Compound  Space group  Case  Theory  Result
TaV5Nb  P-1, triclinic  -  HSE06  near-Fermi-level density of states (DOS, window half-width ≈ 0.4 eV) 0.912 states/eV per atom; excess enthalpy over a mechanical mixture of R-3 Ta6Nb and R-3 V6Nb 13.45 meV/atom
niobium(III) oxide (Nb2O3)  C2/c, monoclinic  tantalum substituting for niobium (Ta_{Nb}), 25% Ta doping  TASK  near-Fermi-level density of states (DOS, window half-width ≈ 0.4 eV) 0.215 states/eV per atom
A15 V3Sn  Pm-3n  Pt substituting for Sn, 1 in 8  SOGGA  near-Fermi-level density of states (DOS, window half-width ≈ 0.4 eV) 1.283 states/eV per atom
D019 WIr3  P63/mmc  As substituting for W, 1 in 6  PBEsol  near-Fermi-level density of states (DOS, window half-width ≈ 0.4 eV) 0.553 states/eV per atom
In5Sn2Bi4  P2/m, monoclinic  -  r2SCAN  near-Fermi-level density of states (DOS, window half-width ≈ 0.4 eV) 0.468 states/eV per atom
PtPd3Ni4Si8  Pm  neutral Si vacancy (site 5 of 6), 32-atom cell  r2SCAN  near-Fermi-level density of states (DOS, window half-width ≈ 0.4 eV) 0.249 states/eV per atom
Y4ZnGa3  Pmm2, orthorhombic  -  HSE12  near-Fermi-level density of states (DOS, window half-width ≈ 0.4 eV) 0.530 states/eV per atom
CaLaAl2Si2  P-3m1, trigonal  -  HSE06  near-Fermi-level density of states (DOS, window half-width ≈ 0.4 eV) 0.337 states/eV per atom